## PbBi2TiO6 (space group R3)
HSEsol results
volume: 15 Å³ per atom

## LuSc3S4F4 (space group I4mm)
DFT-PBEsol results
remark: doubtful
static dielectric constant: 21

## Ca2CoNiIn4 (space group Amm2)
DFT (r2SCAN) results
remark: doubtful: a missing or small moment may come from starting with too little spin, or none
volume: 21 Å³ per atom

## MgLaPtAu (space group R3m)
DFT-PBEsol results
lowest optical phonon at the zone centre (negative if imaginary): 81.09 cm⁻¹
resistivity from phonons at 300 K (in the basal plane): 12.65 μΩ cm
resistivity from phonons at 300 K (along c): 27.74 μΩ cm
electron-phonon coupling constant λ: 0.274
electrons' mean free path at 300 K: 11.32 nm